First-principles data

We ran DFT (PBEsol) on a neutral Li interstitial in GeSi5N8 (Pm) (28-atom cell, from the pure elements) and found that its ΔE<sub>f</sub> is 1.73 eV.
When a neutral missing Te atom in tetradymite-type Sb<sub>2</sub>SeTe<sub>2</sub> (R-3m) (35-atom cell, from the pure elements) is calculated with MACE-MPA-0+D3(BJ) (machine-learned potential), the ΔE<sub>f</sub> is 1.43 eV.
When a neutral Mg vacancy (site 4 of 7) in Mg14MoGa (Amm2) (32-atom cell, from the pure elements) is calculated with r2SCAN meta-GGA (remark: doubtful: it includes the strain energy of another functional's geometry), the ΔE<sub>f</sub> is 0.87 eV.
We ran PET-MAD-S 1.6 (machine-learned potential) on a neutral missing Ga atom (2-fold site) in tetragonal Ga<sub>3</sub>Ru (P4<sub>2</sub>/mnm) (32-atom cell, Ru-rich) and found that its ΔE<sub>f</sub> is 1.29 eV.
We ran r2SCAN meta-GGA on a neutral missing W atom in hP12-WB<sub>2</sub> (P6<sub>3</sub>/mmc) (48-atom cell, B-rich) and found that its ΔE<sub>f</sub> is 0.95 eV.
When neutral H at an interstitial site in rock salt VC (32-atom cell, C-rich) is calculated with DFT (PBE) (remark: doubtful: it includes the strain energy of another functional's geometry), the ΔE<sub>f</sub> is 1.75 eV.
When a neutral Si vacancy (next to 2 Nb, 4 Pt and 2 Si) in NbPt2Si3 (Pmc21) (24-atom cell, from the pure elements) is calculated with DFT (PBEsol) (remark: doubtful: it includes the strain energy of another functional's geometry), the ΔE<sub>f</sub> is 3.44 eV.
We ran DFT (PBE) on neutral antisite Ti on the Al sublattice in tetragonal AlNi<sub>6</sub>Ti (P4/mmm) (32-atom cell, from the pure elements) and found that its ΔE<sub>f</sub> is -0.09 eV.
When a neutral missing N atom (site 2 of 3) in monoclinic ordered In<sub>0.4</sub>Ga<sub>0.6</sub>N (C2) (30-atom cell, from the pure elements) is calculated with PBE+D3(BJ) (remark: doubtful: it includes the strain energy of another functional's geometry), the ΔE<sub>f</sub> is 2.32 eV.
When neutral H at an interstitial site in monoclinic Zn<sub>5</sub>MgO<sub>6</sub> (Cm) (24-atom cell, from the pure elements) is calculated with PBE+D3(BJ) (remark: doubtful: it includes the strain energy of another functional's geometry), the ΔE<sub>f</sub> is 1.27 eV.
When neutral interstitial In in trigonal ordered In<sub>0.25</sub>Ga<sub>0.75</sub>Se<sub>0.75</sub>S<sub>0.25</sub> (P3m1) (32-atom cell, from the pure elements) is calculated with PBE+D3(BJ), the ΔE<sub>f</sub> is 1.70 eV.
We ran DFT (PBEsol) on neutral antisite Zn on the P sublattice in tetragonal ZnLiPS<sub>4</sub> (I-4) (35-atom cell, from the pure elements) and found that its ΔE<sub>f</sub> is 3.63 eV.